DFT results

Q: What does vdW-DF-cx give for the CdNa6Ge2(010) surface (C2/m) (7.8 Å film)?
A: The density of states within about 0.2 eV of the Fermi level is 0.390 states/eV per atom.

Q: What does r2SCAN+SOC give for the Al2Y6C(111) surface (Fm-3m) (11.1 Å film)?
A: The density of states within about 0.2 eV of the Fermi level is 0.610 states/eV per atom.

Task: estimate the DFT-PBEsol result for TiTa2Si2 (P4/mbm).
Answer: density of states within about 0.2 eV of the Fermi level 0.289 states/eV per atom, shear modulus (Hill average) 136.2 GPa, Young's modulus (Hill average) 334.5 GPa, elastic constant C11 381.2 GPa, elastic constant C12 103.0 GPa and elastic constant C13 135.3 GPa

Q: What does r2SCAN+D3(BJ) give for a sheet of Ta2NiSe6 (C2/m) (2 layers)?
A: The density of states within about 0.2 eV of the Fermi level is 0.167 states/eV per atom.